the reaction CH3NHC* → CH2NHC* + H* on Ru(10-11) was studied in harmonic transition-state theory on r2SCAN+rVV10//rev-vdW-DF2 (remark: the same calculation in rev-vdW-DF2 missed its lab check on barriers), where its log10 of the rate constant of the forward reaction in s⁻¹ at 200 °C equals 5.5, its log10 of the rate constant of the forward reaction in s⁻¹ at 300 °C equals 6.8, its log10 of the rate constant of the forward reaction in s⁻¹ at 400 °C equals 7.7 and its log10 kb (s⁻¹ per site, unit coverages) at 300 °C equals 5.5.